With transition-state theory on HSE06-D3(BJ)//r2SCAN+rVV10, we obtain for the reaction O-[C5H13O2Si]* + HfCl4 → O-HfCl3* + [C5H13O2Si]Cl at a full inhibitor layer of trimethoxy(propyl)silane (bound by Si(nPr)(OMe)3 + H* → SiC5H13O2* + CH4O; 2.8 per nm²), less one molecule per cell, on amorphous SiO2 surface with an OH density of 4.1 nm⁻² (lateral cell area 1.45 nm², under 10 Pa of gas) (remark: not checked against measurements; an unconfirmed saddle; one patch of a glass that a learned potential made; the slab has a lower form; with estimated vibrations) a log10[k(250 °C)/s⁻¹] for the adsorbed precursor state reacting of -8.9.

Calculations on the reaction HfCp(NMe2)3 → Hf(C5H5)(NMe2)2* + NMe2* (HfCp(NMe2)3 = (cyclopentadienyl)tris(dimethylamido)hafnium) at a full inhibitor layer of benzotriazole (bound by benzotriazole → C6H5N3*; 2.0 per nm²) on bare W(110) (1.48 nm² cell, gas at 10 Pa) with transition-state theory on optB88-vdW//r2SCAN+rVV10 (remark: not checked against measurements; an unconfirmed saddle; with estimated vibrations) yield a log10[k(250 °C)/s⁻¹] for the adsorbed precursor state reacting of -17.4.

Calculations on the reaction [C2H5O]* + MoCl5 → Cl* + [C2H5O]MoCl4 at a full inhibitor layer of ethanol (bound by EtOH + OH* → C2H5O* + H2O; 5.9 per nm²), less one molecule per cell, on amorphous HfO2 with 6.7 OH per nm² (1.19 nm² cell, gas at 10 Pa) with transition-state theory on optB88-vdW//r2SCAN+rVV10 (remark: not checked against measurements; a structure isn't fully relaxed; from a constrained structure, not a true saddle; its electronic state is in doubt; one patch of a glass that a learned potential made; the top may be a constrained point on the way into the layer; with estimated vibrations) yield a log10[k(400 °C)/s⁻¹] for the adsorbed precursor state reacting of 6.6.

With transition-state theory on optB88-vdW//r2SCAN+rVV10, we obtain for the reaction O-[C3H9Si]* + Zr(NMe2)4 → O-Zr(NMe2)3* + [C3H9Si]NMe2 (Zr(NMe2)4 = tetrakis(dimethylamido)zirconium) at a full inhibitor layer of (dimethylamino)trimethylsilane (bound by SiMe3(NMe2) + H* → SiC3H9* + C2H7N; 3.0 per nm²), less one molecule per cell, on hydroxylated m-ZrO2(-111) surface (4.5 bridging OH/nm²) (lateral cell area 1.33 nm², under 10 Pa of gas) (remark: not checked against measurements; from a constrained structure, not a true saddle; the top may be a constrained point on the way into the layer; with estimated vibrations) a log10[k(250 °C)/s⁻¹] for the adsorbed precursor state reacting of -1.2.

Calculations on the reaction Ru(dmbd)(CO)3 → C9H9O3Ru* + H* (by C-H scission; Ru(dmbd)(CO)3 = tricarbonyl(2,3-dimethylbutadiene)ruthenium) at a full inhibitor layer of butanal (bound by butanal → C4H7O* + ½ H2; 3.8 per nm²) on clean Ru(0001) (lateral cell area 1.57 nm², under 10 Pa of gas) with transition-state theory on rev-vdW-DF2//r2SCAN+rVV10 (remark: not checked against measurements; an unconfirmed saddle; the inhibitors move aside, over an unknown barrier; with estimated vibrations) yield a log10[k(250 °C)/s⁻¹] for the adsorbed precursor state reacting of -3.1.

Calculations on the reaction HfCl4 → HfCl3* + Cl* at a full inhibitor layer of CF3COOH (bound by CF3COOH → C2O2F3* + ½ H2; 6.1 per nm²) on clean Cu(111) (lateral cell area 1.48 nm², under 10 Pa of gas) with transition-state theory on rev-vdW-DF2//r2SCAN+rVV10 (remark: not checked against measurements; the inhibitors move aside, over an unknown barrier; the top may be a constrained point on the way into the layer; with estimated vibrations) yield a log10[k(250 °C)/s⁻¹] for the adsorbed precursor state reacting of -8.1.

Calculations on the reaction CF3C2H4SH → C3H4F3S* + H* (by S-H scission, opening one of the surface's Si-N bonds) on amorphous Si3N4 surface with 4.3 NH2 nm⁻² and 4.3 NH nm⁻² (lateral cell area 1.16 nm², under 10 Pa of gas) with transition-state theory on optB88-vdW//r2SCAN+rVV10 (remark: r2SCAN+rVV10 missed its lab check on sticking probabilities; its edge-sharing tetrahedra may be unusually reactive; one patch of a glass that a learned potential made; the slab has a lower form; with estimated vibrations) yield a log10[k(250 °C)/s⁻¹] for the adsorbed precursor state reacting of 4.8.

Calculations on the reaction [C6H6N]* + Hf(NMe2)4 → NMe2* + [C6H6N]Hf(NMe2)3 (Hf(NMe2)4 = tetrakis(dimethylamido)hafnium) at a full inhibitor layer of aniline (bound by aniline → C6H6N* + H*; 4.5 per nm²) on bare TiSi2(001) in the C54 phase (lateral cell area 1.57 nm², under 10 Pa of gas) with transition-state theory on optB88-vdW//r2SCAN+rVV10 (remark: not checked against measurements; a surface atom is drawn up, over an unknown barrier; an inhibitor lifts off the surface, over an unknown barrier; from a constrained structure, not a true saddle; the slab has a lower form; with estimated vibrations) yield a log10[k(250 °C)/s⁻¹] for the adsorbed precursor state reacting of -33.4.

With transition-state theory on ωB97M-V//r2SCAN+rVV10, we obtain for the reaction Ru(tmm)(CO)3 → Ru(tmm)(CO)2* + CO (Ru(tmm)(CO)3 = tricarbonyl(trimethylenemethane)ruthenium) at a full inhibitor layer of ethanol (bound by EtOH + OH* → C2H5O* + H2O; 4.7 per nm²), less one molecule per cell, on amorphous Ta2O5 surface with an OH density of 4.7 nm⁻² (lateral cell area 1.27 nm², under 10 Pa of gas) (remark: not checked against measurements; a higher saddle may lie on the way; from a constrained structure, not a true saddle; one patch of a glass that a learned potential made; the constraint may raise the top; the slab has a lower form; with estimated vibrations) a log10[k(250 °C)/s⁻¹] for the adsorbed precursor state reacting of -21.0.

With transition-state theory on optB88-vdW//r2SCAN+rVV10, we obtain for the reaction MoO2Cl2 → MoO2Cl* + Cl* at a full inhibitor layer of N,N-dimethylaniline (bound by PhNMe2 → C8H10N* + ½ H2; 2.0 per nm²), less one molecule per cell, on bare Mo(110) (1.54 nm² cell, gas at 10 Pa) (remark: not checked against measurements; a lower path may exist; from a constrained structure, not a true saddle; its electronic state is in doubt; the top may be a constrained point on the way into the layer; with estimated vibrations) a log10[k(400 °C)/s⁻¹] for the adsorbed precursor state reacting of -11.8.

Calculations on the reaction O-H* + MoO2Cl2 → O-MoO2Cl* + HCl at a full inhibitor layer of aniline (bound by aniline + OH* → C6H6N* + H2O; 4.5 per nm²) on amorphous Al2O3 surface with an OH density of 7.2 nm⁻² (lateral cell area 1.11 nm², under 10 Pa of gas) with transition-state theory on rev-vdW-DF2//r2SCAN+rVV10 (remark: not checked against measurements; an unconfirmed saddle; one patch of a glass that a learned potential made; the slab has a lower form; with estimated vibrations) yield a log10[k(400 °C)/s⁻¹] for the adsorbed precursor state reacting of -2.2.

With transition-state theory on rev-vdW-DF2//r2SCAN+rVV10, we obtain for the reaction [C5H4N]* + MoO2Cl2 → Cl* + [C5H4N]MoO2Cl* at a full inhibitor layer of pyridine (bound by pyridine → C5H4N* + ½ H2; 4.5 per nm²), less one molecule per cell, on bare TiN(100) (1.78 nm² cell, gas at 10 Pa) (remark: not checked against measurements; from a constrained structure, not a true saddle; the adsorbed precursor is ionized, so this holds only at about one per cell; the top may be a constrained point on the way into the layer; with estimated vibrations) a log10[k(400 °C)/s⁻¹] for the adsorbed precursor state reacting of 4.6.

With transition-state theory on ωB97M-V//r2SCAN+rVV10, we obtain for the reaction O-H* + MoO2Cl2 → O-MoO2Cl* + HCl at a full inhibitor layer of butanethiol (bound by BuSH + OH* → C4H9S* + H2O; 4.1 per nm²), less one molecule per cell, on amorphous WO3 with 4.1 OH/nm² (model of the native oxide on W) (lateral cell area 1.46 nm², under 10 Pa of gas) (remark: not checked against measurements; one patch of a glass that a learned potential made; with estimated vibrations) a log10[k(400 °C)/s⁻¹] for the adsorbed precursor state reacting of 3.4.